Crystal & Symmetry & System & Method & Result \\
\hline
Ru1 Se4 Sr2 & #139 & - & OFR2 & electronic density of states near the Fermi level (within about 0.2 eV) 0.811 states/eV per atom \\
Ga2 Ir3 Zr1 & #123 & at 5 GPa & r2SCAN-L & electronic density of states near the Fermi level (within about 0.2 eV) 0.345 states/eV per atom \\
niobium carbide & #187 & -1.6% uniaxial strain along [0001] & PBEsol & electronic density of states near the Fermi level (within about 0.2 eV) 0.812 states/eV per atom; mean Fermi velocity ⟨v$_{F}$⟩ 3.652 10⁵ m/s; E$_{strain}$ 6.302 meV per atom; applied uniaxial stress (σ > 0 for tension) -10.80 GPa \\
double perovskite strontium copper tungstate & - & +1.5% biaxial strain in the (100) plane, other dimensions held & optB88-vdW & electronic density of states near the Fermi level (within about 0.2 eV) 0.300 states/eV per atom \\
Ba2 C1 Mo2 O5 & #123 & - & LDA & electronic density of states near the Fermi level (within about 0.2 eV) 0.294 states/eV per atom \\
Al5 Pt1 & #164 & - & LDA & electronic density of states near the Fermi level (within about 0.2 eV) 0.389 states/eV per atom \\
As2 Li1 Sr1 Zn1 & #119 & - & PBEsol & electronic density of states near the Fermi level (within about 0.2 eV) 0.379 states/eV per atom \\
Hf1 In1 Se2 & #166 & - & PBEsol & electronic density of states near the Fermi level (within about 0.2 eV) 0.438 states/eV per atom; mean Fermi velocity ⟨v$_{F}$⟩ 6.089 10⁵ m/s \\
Cd2 Pb2 S1 Te3 & #12 & - & r2SCAN & electronic density of states near the Fermi level (within about 0.2 eV) 0.024 states/eV per atom \\
C1 Mn2 & #194 & on the lattice of Mn2N & r2SCAN & electronic density of states near the Fermi level (within about 0.2 eV) 0.481 states/eV per atom; G$_{VRH}$ 234.9 GPa; Young's modulus (Voigt–Reuss–Hill average) 578.5 GPa; C11 622.4 GPa; C12 190.7 GPa; C13 195.0 GPa \\
Ba2 F2 O2 Pt1 & #139 & -2.4% biaxial strain in the (110) plane & PBEsol & electronic density of states near the Fermi level (within about 0.2 eV) 0.417 states/eV per atom; E$_{strain}$ 9.697 meV per atom; mean biaxial stress (tension positive) -3.634 GPa \\
Au1 Cu4 Hf1 & #216 & - & LDA & electronic density of states near the Fermi level (within about 0.2 eV) 0.523 states/eV per atom \\
NbRuFeIn & F-43m & - & LDA & electronic density of states near the Fermi level (within about 0.2 eV) 0.281 states/eV per atom; mean Fermi velocity ⟨v$_{F}$⟩ 2.015 10⁵ m/s \\
VWGe4 & C2/m & -1.6% biaxial strain in the (100) plane & vdW-DF2 & electronic density of states near the Fermi level (within about 0.2 eV) 0.481 states/eV per atom; E$_{strain}$ 6.926 meV per atom; mean biaxial stress (tension positive) -4.098 GPa \\
Al4 Co1 Rh1 & #65 & - & r2SCAN & electronic density of states near the Fermi level (within about 0.2 eV) 0.398 states/eV per atom \\
Ta & Fm-3m & - & LDA & electronic density of states near the Fermi level (within about 0.2 eV) 1.207 states/eV per atom; mean Fermi velocity ⟨v$_{F}$⟩ 5.832 10⁵ m/s \\
Ge3 In1 Ir4 Y2 & #115 & - & AM05 & electronic density of states near the Fermi level (within about 0.2 eV) 0.571 states/eV per atom \\
In1 Mn1 Rh2 & #123 & - & r2SCAN & electronic density of states near the Fermi level (within about 0.2 eV) 0.397 states/eV per atom; mean Fermi velocity ⟨v$_{F}$⟩ 4.368 10⁵ m/s; spin polarization near the Fermi level 39.30 %; G$_{VRH}$ 83.93 GPa; Young's modulus (Voigt–Reuss–Hill average) 216.9 GPa; C11 252.7 GPa \\
WRuCu & I4mm & +1% biaxial strain in the (110) plane & r2SCAN & electronic density of states near the Fermi level (within about 0.2 eV) 0.905 states/eV per atom; mean Fermi velocity ⟨v$_{F}$⟩ 2.176 10⁵ m/s; E$_{strain}$ 4.286 meV per atom; mean biaxial stress (tension positive) 5.111 GPa \\
As2 Ba2 O1 Pb2 & #139 & - & r2SCAN & electronic density of states near the Fermi level (within about 0.2 eV) 0.105 states/eV per atom \\
Y2Sc2BiTe3 & Cmmm & - & SCAN & electronic density of states near the Fermi level (within about 0.2 eV) 0.587 states/eV per atom \\
N1 O1 Ti6 & #148 & - & PBEsol & electronic density of states near the Fermi level (within about 0.2 eV) 0.608 states/eV per atom; G$_{VRH}$ 81.99 GPa; Young's modulus (Voigt–Reuss–Hill average) 211.1 GPa; C11 271.7 GPa; C12 110.1 GPa; C13 111.8 GPa \\
Hg1 Na1 & #166 & - & WC & electronic density of states near the Fermi level (within about 0.2 eV) 0.430 states/eV per atom; mean Fermi velocity ⟨v$_{F}$⟩ 9.436 10⁵ m/s \\
Co1 Pd3 Sn4 & #164 & - & r2SCAN & electronic density of states near the Fermi level (within about 0.2 eV) 0.481 states/eV per atom; G$_{VRH}$ 44.85 GPa; Young's modulus (Voigt–Reuss–Hill average) 119.9 GPa; C11 161.7 GPa; C12 109.5 GPa; C13 87.14 GPa \\